Computed values

| Compound | Symmetry | Case | Theory | Remark | Result |
|---|---|---|---|---|---|
| S₅Sn₂ | C2/m | - | PBEsol | doubtful | me* 0.28 mₑ |
| RhIr2Al4 | R-3m | - | SevenNet-l3i5 (machine-learned potential) | - | average volume per atom 15 Å³ per atom |
| BaCdCu | P6̄m2 | - | BLYP | - | min. optical phonon freq. at Γ (imag. as negative) 78.85 1/cm |
| NiPd2Pt3Sb6 | R-3 | - | MACE-MPA-0 (machine-learned potential) | - | formation energy from the elements -0.4 eV atom⁻¹ |
| IrLa₆O₁₂ | R3̄ | uniaxial strain ε = +2.4% along [0001] | r²SCANh | - | average volume per atom 16 Å³ per atom |
| C₃Cd₂N₆Zn | C2/m | - | PET-MAD-S 1.6 (machine-learned potential) | - | average volume per atom 12 Å³ per atom |
| ordered Mg₀.₅Hg₀.₅S | I4̄2d | - | PBEsol+D3(BJ) | - | min. optical phonon freq. at Γ (imag. as negative) 24.55 1/cm |
| AgBS2 | I-42d | -3% biaxial strain in the (001) plane | HSE06 | - | calculated lowest direct bandgap 3.212 eV |